First-principles data

* Ge(100)-(2×1), with one H on each dimer atom, Si atom (in Cl5Si2; bonded to 2 Cl and Si, and to Ge of the surface) of the adsorbed product of the step Ge-H* + Si2Cl6 → Ge-Si(SiCl3)Cl2* + HCl (SiCl3 = trichlorosilyl), coverage 0.78 per nm²: PBEsol ΔSCF on r2SCAN+rVV10 geometries (remark: its lab check passed, but had no case like this; the product may have lower forms) core-level Si 2p3/2 binding energy (from the vacuum level of the adsorbate-free surface, calibrated to one measured line) 106.15 eV